First-principles data

* TaSiC2 (R3m), (11-20) surface, 8.0 Å film: optB88-vdW theoretical Eg 0.00 eV
* W, thin film exposing the (110) face, thickness ≈ 11 Å, Ti substituted for the outermost W: LDA theoretical Eg 0.00 eV
* orthorhombic InCl (Cmcm): r2SCAN theoretical Eg 1.40 eV
* rhombohedral ordered Si₀.₅Ge₀.₂₅Sn₀.₂₅(11-20) surface (R3m), 8.3 Å slab, dangling bonds saturated with H: HSE06 theoretical Eg 1.81 eV